Crystal; Space group; System; Theory; Remark; Surface energy [J/m²]
Co1 Mo1 Ni2; Cmcm; (0 0 1) surface plane, 4.1 Å thick; HSE06; doubtful: it includes the strain energy of another functional's geometry; 2.32
PdAuCu3; C2/c; (001) surface, 4.3 Å film; r²SCAN; -; 1.37
Mg2YAu; Cmcm; (010) surface, 15.2 Å film; LDA; doubtful: it includes the strain energy of another functional's geometry; 1.14
As2 Hf1 S2 Zr1; Imm2; (1 0 0) surface plane, 5.3 Å thick; MACE-MPA-0 (machine-learned potential); -; 1.10
zinc-blende AlAs; -; (1 1 0) surface plane, 12.1 Å thick; r²SCAN; -; 0.86
CuSn2As3; Cc; (010) surface, 12.4 Å film; HSE06; doubtful: it includes the strain energy of another functional's geometry; 0.59
Nb1 W1; Amm2; (1 1 0) surface plane, 8.3 Å thick; HSE12s; doubtful: it includes the strain energy of another functional's geometry; 3.37
Cu1 Ni3; Imm2; (1 0 0) surface plane, 6.1 Å thick; r²SCAN; -; 2.33
VAu3; P4/nmm; (110) surface, 11.0 Å film; r²SCAN; -; 1.25
Ag1 Ba2 O6 Sb1; I4/m; (1 0 0) surface plane, 5.6 Å thick; HSE06; -; 0.85
Mo3 Nb2; P4/mmm; (1 1 0) surface plane, 9.0 Å thick; HSE06; doubtful: it includes the strain energy of another functional's geometry; 2.92
Au4 Hf1 Sc1; P4/mmm; (1 1 0) surface plane, 9.9 Å thick; GGA-PBEsol; -; 1.38
Ag5 Cu2; C2/m; (1 0 0) surface plane, 9.5 Å thick; HSE06; doubtful: it includes the strain energy of another functional's geometry; 1.10
MgZr2Sn; I4/mmm; (100) surface, 4.3 Å film; r²SCAN; -; 1.37
Cr1 Nb3; Fm-3m; (1 1 0) surface plane, 11.2 Å thick; WC; doubtful: it includes the strain energy of another functional's geometry; 2.45
O1 Sc6 Sn2; P-3m1; (0001) surface plane, 20.4 Å thick; GGA-PBEsol; -; 1.37